Formula & Symmetry & Method & Result & measured \\
\hline
ordered In$_{1.5}$Al$_{0.5}$Se$_3$ & Cm & r2SCAN+rVV10 & ρ 5.17 g/cm^3; signed distance to the hull of all other phases (positive above) 12 meV per atom; crystal binding energy relative to isolated atoms 3.54 eV/atom & - \\
BiRuZr$_6$Se & P$\bar{6}$ & r²SCAN & ρ 8.15 g/cm^3; signed distance to the hull of all other phases (positive above) 30 meV per atom; crystal binding energy relative to isolated atoms 5.65 eV/atom; total density of states (TDOS) at E$_F$ 0.73 per eV per atom & - \\
InRbO$_2$ & R$\bar{3}$m & r²SCAN & ρ 6.19 g/cm^3; signed distance to the hull of all other phases (positive above) -49 meV per atom & - \\
Dy3InN & Pm-3m & r²SCAN & ρ 9.30 g/cm^3; total density of states (TDOS) at E$_F$ 0.37 per eV per atom & - \\
PdNaH$_2$ & P4/mmm & r²SCAN & ρ 5.06 g/cm^3; crystal binding energy relative to isolated atoms 2.77 eV/atom; total density of states (TDOS) at E$_F$ 0.127 per eV per atom & - \\
CsDySiS4 & P212121 & r²SCAN & ρ 3.95 g/cm^3; signed distance to the hull of all other phases (positive above) -43 meV per atom & CsDySiS4 (orthorhombic): density = 4.012 g/cm³ (X-ray density) \\
B2 PdLi & - & r²SCAN & ρ 7.26 g/cm^3; crystal binding energy relative to isolated atoms 3.23 eV/atom; total density of states (TDOS) at E$_F$ 0.28 per eV per atom & - \\
ZnPd$_2$Ba$_3$P$_3$ & P$\bar{6}$2m & r²SCAN & ρ 5.91 g/cm^3; signed distance to the hull of all other phases (positive above) 11 meV per atom; crystal binding energy relative to isolated atoms 3.94 eV/atom; total density of states (TDOS) at E$_F$ 0.23 per eV per atom & - \\
Sc$_2$GaO$_6$B & P2$_1$/m & r²SCAN & ρ 3.85 g/cm^3; signed distance to the hull of all other phases (positive above) 30 meV per atom; crystal binding energy relative to isolated atoms 6.51 eV/atom & - \\
WAuAgSe$_4$ & I222 & r2SCAN+rVV10 & ρ 7.29 g/cm^3; signed distance to the hull of all other phases (positive above) 135 meV per atom; crystal binding energy relative to isolated atoms 3.93 eV/atom & - \\
LiF (lithium fluoride) & P6$_3$/mmc & r²SCAN & ρ 2.67 g/cm^3; signed distance to the hull of all other phases (positive above) 38 meV per atom; crystal binding energy relative to isolated atoms 4.36 eV/atom & LiF (Fm-3m): cohesive energy = 849 kJ/mol, or 4.4 eV per atom (enthalpy of atomization); LiF (NaCl type, Fm-3m): density = 2.64 g/cm³ \\
Ni3GaN & Pm-3m & r²SCAN & ρ 8.22 g/cm^3; signed distance to the hull of all other phases (positive above) 97 meV per atom; crystal binding energy relative to isolated atoms 4.48 eV/atom; total density of states (TDOS) at E$_F$ 0.31 per eV per atom & - \\